First-principles data

Q: What does GGA-PBE give for ordered Sn0.125Si0.375Ge0.5 (Amm2) ((001) plane strained biaxially by -2%)?
A: The strain energy is 7.626 meV per atom and the average in-plane stress (tensile positive) is -2.567 GPa.

As measured, VMn2Al (L2_1, Fm-3m) has a saturation moment per atom of 0.455 μB.
Task: estimate the r²SCAN result for VMn2Al (P42/mmc) (remark: doubtful).
Answer: total magnetic moment per atom 0.78 μB per atom